DFT results

Nb₂WSi₃C₆ in P3m1, trigonal, neutral C vacancy (site 5 of 6), 48-atom supercell by HSEsol => density of states within about 0.4 eV of the Fermi level 0.226 states/eV per atom
Mg₆RhAg in C2/m, monoclinic, Mg-site In (13-fold site), 1 in every 24 substituted by DFT-HSE06 => density of states within about 0.4 eV of the Fermi level 0.264 states/eV per atom
Hf₄AuGaN₂ in P-6m2, hexagonal by DFT-r2SCAN => density of states within about 0.4 eV of the Fermi level 0.338 states/eV per atom
PtAg₄ in I4/m, tetragonal by WC => density of states within about 0.4 eV of the Fermi level 0.291 states/eV per atom
Fe₉PtPdNi in Amm2, orthorhombic, neutral H at an interstitial site, 24-atom supercell by DFT-PBEsol => density of states within about 0.4 eV of the Fermi level 1.200 states/eV per atom, spin polarisation near the Fermi level -26.08 %, net spin moment of the cell 48.29 μB, largest spin moment on one atom 2.656 μB
NbVGe₂Sb₂ in P4mm, tetragonal, neutral Sb-on-vanadium antisite defect, 24-atom supercell by DFT-HSE06 => density of states within about 0.4 eV of the Fermi level 0.315 states/eV per atom
SnGe4Si9 in R3m, neutral Ge vacancy (next to 1 Ge and 3 Si), 42-atom cell by DFT-HSE06 => density of states within about 0.4 eV of the Fermi level 0.124 states/eV per atom
Sc₈FeRu₃Pd₄ in I4/mmm, tetragonal by DFT-r2SCAN (remark: doubtful) => density of states within about 0.4 eV of the Fermi level 0.310 states/eV per atom
Ti₂InN MAX phase, In-site As, 25% As substitution by mBEEF => density of states within about 0.4 eV of the Fermi level 0.522 states/eV per atom
HfTiMoSi₆ in P2, monoclinic, Hf-site vanadium, 1 in every 4 substituted by DFT-HSE06 => density of states within about 0.4 eV of the Fermi level 0.229 states/eV per atom
SnGe₁₃ in Imm2, orthorhombic, neutral Ge self-interstitial, 28-atom supercell by DFT (LDA) => density of states within about 0.4 eV of the Fermi level 0.274 states/eV per atom
Fe₃Pt₄PdNi₄ in Pm, monoclinic, neutral Pt-on-Fe antisite defect (next to 5 Ni and 7 Pt), 24-atom supercell by DFT-HSE06 => density of states within about 0.4 eV of the Fermi level 0.331 states/eV per atom, spin polarisation near the Fermi level -32.20 %, net spin moment of the cell 29.21 μB, largest spin moment on one atom 3.676 μB
La₈Rh₅Co in I-4, tetragonal, Rh-site Mn (site 1 of 2), 1 in every 10 substituted by WC => density of states within about 0.4 eV of the Fermi level 0.726 states/eV per atom, spin polarisation near the Fermi level -14.74 %, net spin moment of the cell 3.276 μB, largest spin moment on one atom 3.555 μB
PtPd4Cu3 in Pmma, neutral Pt vacancy, 32-atom cell by BEEF-vdW => density of states within about 0.4 eV of the Fermi level 0.956 states/eV per atom
CuFe₂S₃ in Pnma, orthorhombic, neutral H at an interstitial site, 24-atom supercell by AM05 => density of states within about 0.4 eV of the Fermi level 0.688 states/eV per atom, net spin moment of the cell 0.016 μB, largest spin moment on one atom 0.047 μB
CdMo₁₁Ir₄ in P1, triclinic, middle dopant–dopant configuration by DFT-PBEsol => density of states within about 0.4 eV of the Fermi level 0.950 states/eV per atom, interaction energy of the pair (negative for attraction) 0.010 eV
MoIr3 in P63/mmc, Fe substituting for Mo, 1 in 6 by DFT-r2SCAN => density of states within about 0.4 eV of the Fermi level 0.535 states/eV per atom, spin polarisation near the Fermi level 0.07 %, net spin moment of the cell 4.525 μB, largest spin moment on one atom 3.435 μB
VIr3 in Pm-3m, Hf substituting for V, 1 in 8 by DFT-r2SCAN => density of states within about 0.4 eV of the Fermi level 0.544 states/eV per atom
Zr₂CuS₄ in I4₁/amd, tetragonal by v2-sregTM => density of states within about 0.4 eV of the Fermi level 0.392 states/eV per atom
LaYGa₂Al₂ in P-3m1, trigonal by r2SCAN+D3(BJ) => density of states within about 0.4 eV of the Fermi level 0.501 states/eV per atom
Co₃Ga₂Ge in Cmmm, orthorhombic, Ge-site Al, 1 in every 4 substituted by DFT-PBEsol => density of states within about 0.4 eV of the Fermi level 0.571 states/eV per atom, spin polarisation near the Fermi level 21.05 %, net spin moment of the cell 5.087 μB, largest spin moment on one atom 0.485 μB
Mg6CuGa2 in P-62m, neutral Mg vacancy (12-fold site), 27-atom cell by DFT-r2SCAN => density of states within about 0.4 eV of the Fermi level 0.348 states/eV per atom
Ca3GeN in Pm-3m, neutral Ge-on-N antisite, 35-atom cell by DFT-r2SCAN => density of states within about 0.4 eV of the Fermi level 0.594 states/eV per atom
CaLa₂SbN in P4/mmm, tetragonal by rev-vdW-DF2 => density of states within about 0.4 eV of the Fermi level 0.651 states/eV per atom
Hf₄Zr₁₂AsP₁₅ in I4/mmm, tetragonal by DFT-PBEsol => density of states within about 0.4 eV of the Fermi level 0.442 states/eV per atom
Cu3AgO4 in Fmmm by DFT-PBEsol => density of states within about 0.4 eV of the Fermi level 0.528 states/eV per atom, shear modulus (Hill average) 20.53 GPa, Young's modulus (Hill average) 58.92 GPa, highest zone-centre vibration of the computed cell 530.9 cm⁻¹, energy of mixing from AgO and CuO in the P42/mmc structure -2.866 meV/atom, Poisson's ratio (Hill average) 0.435
Sc₈C₃Se₃O in R-3m, rhombohedral, C-site B, 1 in every 6 substituted by DFT (LDA) => density of states within about 0.4 eV of the Fermi level 0.415 states/eV per atom
D019 Mg₃Y in P6₃/mmc, hexagonal, Mg-site Al, 1 in every 18 substituted by HISS => density of states within about 0.4 eV of the Fermi level 0.550 states/eV per atom
Hf5Ti3C8 in Cm by HISS => density of states within about 0.4 eV of the Fermi level 0.089 states/eV per atom
Ti₄CoNi₃ in Amm2, orthorhombic by r2SCAN+rVV10 => density of states within about 0.4 eV of the Fermi level 0.801 states/eV per atom
Au2Zn3 in P-3m1 by DFT (LDA) => density of states within about 0.4 eV of the Fermi level 0.328 states/eV per atom
CuCd₆InO₈ in P-42m, tetragonal, Cd-site Na (site 3 of 3), 1 in every 12 substituted by DFT-r2SCAN => density of states within about 0.4 eV of the Fermi level 0.121 states/eV per atom, spin polarisation near the Fermi level -66.04 %, net spin moment of the cell 1.774 μB, largest spin moment on one atom 0.603 μB